Formula & Symmetry & System & Theory & Remark & Defect formation energy [eV] \\
\hline
Ca$_3$Mg$_7$Ag$_4$ & C2/m & $\mathrm{Mg_{i}}^{×}$ center, 42-atom supercell, elemental reference states & r2SCAN+SOC & doubtful: it includes the strain energy of another functional's geometry & 0.73 \\